First-principles data

NH4BAsO4F [Cc, No. 9] by r2SCAN and r2SCAN+rVV10 (remark: signs depend on the cell's orientation) -> ions' part of the Pockels coefficient (r31) -1.40 pm/V, ions' part of the Pockels coefficient (r42) -0.90 pm/V, ions' part of the Pockels coefficient (r33) 1.50 pm/V, ions' part of the Pockels coefficient (r53) -0.79 pm/V, ions' part of the Pockels coefficient (r21) 0.39 pm/V, ions' part of the Pockels coefficient (r62) 0.25 pm/V